* Na2Mg3Pb2 (Ibam, No. 72): DFT-r2SCAN density 4.90 g/cm³, cohesive energy 2.07 eV/atom, states at Fermi level 0.01 per eV per atom
* Fr3CoO3(O2) (Ima2): r2SCAN+U density 5.31 g/cm³
* SrB12 (Fm-3m): DFT-PBE density 3.28 g/cm³, energy above competing phases 192 meV/atom, cohesive energy 5.94 eV/atom, states at Fermi level 0.04 per eV per atom
* Ti2FeNi (P4/mmm, No. 123): DFT-r2SCAN density 6.55 g/cm³, energy above competing phases 21 meV/atom, cohesive energy 4.96 eV/atom, states at Fermi level 0.92 per eV per atom
* Co3Pt (I4/mmm, No. 139): DFT-r2SCAN density 12.71 g/cm³, energy above competing phases 45 meV/atom, cohesive energy 5.04 eV/atom, states at Fermi level 0.86 per eV per atom
* LuAgSe2 (P2_12_12_1, No. 19): r2SCAN+rVV10 density 7.80 g/cm³, energy above competing phases 7 meV/atom, cohesive energy 4.64 eV/atom [experiment: density 7.64 g/cm³ (orthorhombic, AgErSe2 type, X-ray density)]
* rhombohedral ZnIn2S4 (R3m): r2SCAN+rVV10 density 4.42 g/cm³, energy above competing phases 79 meV/atom, cohesive energy 3.51 eV/atom [experiment: density 4.38 g/cm³ ((III)a layered polytype)]
* K2TiSiO5 (P1, No. 1): DFT-r2SCAN density 2.50 g/cm³, energy above competing phases 36 meV/atom, cohesive energy 5.60 eV/atom
* germanium diphosphide (GeP2) (Pnma, No. 62): DFT-r2SCAN density 3.29 g/cm³, cohesive energy 3.57 eV/atom
* AgPb4O4Cl (P4/n, No. 85): DFT-PBE density 7.19 g/cm³, energy above competing phases 16 meV/atom, cohesive energy 3.81 eV/atom
* SbSiTe3 (R-3): r2SCAN+rVV10 density 5.46 g/cm³, energy above competing phases -37 meV/atom, cohesive energy 3.16 eV/atom
* U6C5As3 (C2/m, No. 12): DFT-r2SCAN density 11.04 g/cm³, energy above competing phases 47 meV/atom, cohesive energy 6.30 eV/atom, states at Fermi level 0.77 per eV per atom
* YTa4C5 (I4/m): DFT-r2SCAN density 12.27 g/cm³, cohesive energy 8.02 eV/atom, states at Fermi level 0.26 per eV per atom
* Zr2NiBe3 (P6/mmm, No. 191): DFT-r2SCAN density 5.37 g/cm³, energy above competing phases 71 meV/atom, cohesive energy 4.81 eV/atom, states at Fermi level 0.72 per eV per atom
* PbThF6 (P2_1/m, No. 11): r2SCAN+rVV10 density 8.27 g/cm³, cohesive energy 5.65 eV/atom
* LaOs3Si2 (P6/mmm, No. 191): DFT-r2SCAN density 12.51 g/cm³, energy above competing phases 234 meV/atom, cohesive energy 6.67 eV/atom, states at Fermi level 0.38 per eV per atom
* U2Hf (P6/mmm, No. 191): DFT-r2SCAN density 17.56 g/cm³, energy above competing phases 80 meV/atom, cohesive energy 5.68 eV/atom, states at Fermi level 1.34 per eV per atom
* Na5(CN)(CN2)2 (I4mm): DFT-r2SCAN density 2.15 g/cm³, energy above competing phases 22 meV/atom, cohesive energy 4.55 eV/atom
* NbS2Br2 (C2/m, No. 12): DFT-r2SCAN density 4.06 g/cm³, energy above competing phases -39 meV/atom, cohesive energy 4.01 eV/atom
* LiYbSb (F-43m): DFT-r2SCAN density 5.74 g/cm³, energy above competing phases 127 meV/atom, cohesive energy 2.98 eV/atom, states at Fermi level 0.52 per eV per atom
* CsLi2AsS4 (I-42m, No. 121): DFT-r2SCAN density 2.86 g/cm³, energy above competing phases 49 meV/atom, cohesive energy 3.27 eV/atom
* KNaTa2O6 (I4/mmm): DFT-r2SCAN density 6.91 g/cm³, energy above competing phases 14 meV/atom, cohesive energy 6.39 eV/atom
* AgAlSi2S6 (Cc, No. 9): DFT-PBE density 2.66 g/cm³, energy above competing phases 35 meV/atom, cohesive energy 4.02 eV/atom
* EuBe2As2 (P-3m1, No. 164): DFT-r2SCAN density 5.78 g/cm³, energy above competing phases -71 meV/atom, cohesive energy 3.85 eV/atom, states at Fermi level 0.16 per eV per atom